MgO, point defect Cr_Mg, charge +2, spin 1, about C2h symmetry, nucleus: Mg with 6 O at 2.06 to 2.14 Å, 3.01 Å from the atom with the most spin, mean of 8 alike | DD-PBE0 on HSE06 geometries (remark: the isotropic part lacks core polarization) | ²⁵Mg isotropic hyperfine coupling constant: -0.71 MHz | b(²⁵Mg) = (A∥ − a)/2: -0.20 MHz
amorphous In-Ga-Zn oxide (In:Ga:Zn = 3:1:1), O atom (neighbours Ga at 1.88 Å (which has 3 O), In at 2.07 Å (5 O), In at 2.10 Å (6 O); 2.94 Å from the defect) at an O vacancy (charge 0; the missing O was bonded to 2 In, 1 Ga and 1 Zn; nearest metals Ga at 1.4 Å, In at 2.0 Å, In at 2.2 Å, Zn at 2.6 Å and Ga at 3.2 Å) | HSE06 ΔSCF on r2SCAN geometries (remark: not checked against measurements; a learned potential made the glass; it may ionize in a larger cell) | core-electron binding energy shift ΔCEBE of O 1s from the O mean in the defect-free film: -0.40 eV
elementary step SiH3Cl* → SiH3* + Cl* on TaSi2(10-12) (Si termination) with CH3O pre-adsorbed at 7.9 per nm², supercell area of 1.53 nm² | RPBE//rev-vdW-DF2 (remark: the surface itself rearranges; an adsorbed state may be short-lived; it may split as it lands; the layer has a lower arrangement that the search missed; the search may have missed a lower arrangement of the layer; may include a further rebuilding of the surface; no saddle, and the path may rise further; the reactant is unbound in this method, so this means little) | maximum energy along the proposed reaction path, relative to the adsorbed reactant: 0.38 eV
sphalerite (ZnS), (Na_Zn + Al_Zn) complex, charge 0, Cs symmetry, local vibrational mode: the 4th highest of 5 found about its light atoms, mostly of atoms other than the defect's Al | r2SCAN (remark: the defect has a further local mode, which wasn't calculated; may lie within the host's longitudinal optical band) | harmonic wavenumber ν̃: 356 cm⁻¹
α-quartz GeO2 [P3121], (Si_Ge + Hf_Ge) complex, charge 0, C1 symmetry, local vibrational mode: the 6th highest of 9, in a phonon gap | r2SCAN | tilt of the defect Si atom's oscillation direction away from the c-axis: 3 deg
amorphous Si2N2O with 1.7 NH2, 3.4 OH and 3.4 NH per nm², etch step (*NH)2(*O)Si(OH) + HCl(g) → (*NH)2(*O)SiCl + H2O(g) (HCl replacing OH), at the Si that starts bonded to O at 1.62, O at 1.66, N at 1.70 and N at 1.73 Å, whose 1.62 Å bond breaks, 1.18 nm² cell | transition-state theory on HSE06-D3(BJ)//r2SCAN+rVV10 (remark: r2SCAN+rVV10 missed its lab check on barriers; its edge-sharing tetrahedra may be unusually reactive; one patch of a glass that a learned potential made; one site of one small amorphous model; the surface is metastable, as it has a lower form) | log₁₀[r(1 Torr, 250 °C)/s⁻¹] for reaction from the gas phase (r per free site): -6.8 | log₁₀[r(1 Torr, 600 °C)/s⁻¹] for reaction from the gas phase (r per free site): -2.9
anatase (TiO2), (H_i + Mg_Ti) complex, charge 0, spin 1/2, about Cs symmetry, nucleus: Mg with 6 O at 2.04 to 2.18 Å, part of the defect, 2.18 Å from the atom with the most spin | DD-PBE0 on HSE06 geometries (remark: this charge is never the stable one; the isotropic part lacks core polarization) | ²⁵Mg isotropic hyperfine coupling constant: 1.44 MHz | b(²⁵Mg) = (A∥ − a)/2: -0.26 MHz
monoclinic ZrO2, (N_O + N_O) complex, charge +1, spin 1/2, on the O site with 3 Zr at a mean 2.09 Å and the O site with 3 Zr at a mean 2.09 Å, about C1 symmetry, nucleus: Zr with 5 O at 2.10 to 2.19 Å and 2 N at 2.11 to 2.21 Å, 2.11 Å from the atom with the most spin | HSE06 | quadrupolar coupling constant of ⁹¹Zr: -45.5 MHz | nuclear quadrupole coupling asymmetry η: 0.87 | N↑ − N↓ in the atom's Voronoi cell: -0.002 electrons | s-orbital spin population in the atom's PAW sphere: -0.001 electrons | d contribution to the site's PAW-sphere spin magnetisation: -0.005 electrons
reaction SiF3(N(CH3)2) + HF → CH3(NHCH3) + SiF4 in aqueous solution, 1 M in pure H2O, no dissociation, no explicit solvent waters | ωB97M-V/SMD//B3LYP-D4 (remark: checked against only a few measurements; the continuum hydrates HF too weakly) | ΔrG(25 °C): -59.7 kJ/mol | reaction energy (electronic, no ZPE or thermal corrections): -56.6 kJ/mol
amorphous mixed oxide of indium, gallium and zinc in the atomic proportions 10:1:1, O atom (bonded to 2 In and 1 Zn; 3.05 Å from the defect) at an O vacancy holding two H (charge +2; as one H on metal and a hydroxyl; the missing O was bonded to 3 In and 1 Ga; nearest metals Ga at 1.8 Å, In at 2.2 Å, In at 2.5 Å, In at 2.8 Å and In at 3.6 Å) | HSE06 on r2SCAN geometries (remark: such values missed their lab check; a learned potential made the glass; includes a lasting rearrangement of the glass) | ¹⁷O quadrupolar coupling constant C_Q: 3.78 MHz
N on O's site in amorphous Ga-Zn oxide (Ga:Zn = 1:1), mean over sites | DD-PBE0 (remark: a learned potential made the glass; not checked against measurements, and a related check on crystals missed) | (−/+) CTL below the CBM: 1.96 eV | (−/+) CTL above the VBM: 2.25 eV
the reaction SiH3N(CH3)2* → N(CH3)2* + SiH3* on Si-terminated tetragonal MoSi2(112) precovered with 4.0 N(CH3)2 per nm², 1.24 nm² cell | r2SCAN+rVV10//rev-vdW-DF2 (remark: the same calculation in rev-vdW-DF2 missed its lab check on clean surfaces' barriers; the surface itself rearranges; DFT didn't follow the whole path) | activation barrier relative to the adsorbed reactant: 1.55 eV | transition-state energy relative to the gas-phase reactant: 1.15 eV
GaN, (v_Ga + P_N) complex, charge -3, Cs symmetry, local vibrational mode: the 2nd highest of 3, in a phonon gap | RPBE at r2SCAN's lattice (remark: its lab check passed, but had no case like this) | harmonic wavenumber ν̃: 407 cm⁻¹
W [Im-3m], (322) facet, off-cut from (211), not reconstructed | r2SCAN+rVV10 on rescaled PBEsol geometries (remark: not checked against measurements; run without spin, though a magnetic state lies lower) | work function Φ: 4.29 eV [experimental value: W (Im-3m): work function = 4.5 eV (approximate)]
Sn_Cu substitution at the CSL Σ5 (310)[001] symmetric tilt boundary in θ CuAl2, replacing Cu at the grain-boundary plane, solute density 1/0.91 nm⁻² | r2SCAN (remark: not checked against measurements) | E_seg relative to a substitutional site in bulk CuAl2 (negative if bound): -0.17 eV
(111) face of β-PbF2, reaction Pb* + 2 F* + 2 SiI4(g) → Pb vacancy + PbI2(g) + 2 SiFI3(g) at a top Pb atom (originally bonded to 7 F), 1.35 nm² supercell | RPBE//r2SCAN+rVV10 (remark: r2SCAN+rVV10 missed its lab check on which materials etch; may include a rearrangement of the surface; the vacancy's form may be peculiar to r2SCAN+rVV10) | ΔE_rxn per atom removed (overall reaction): 0.67 eV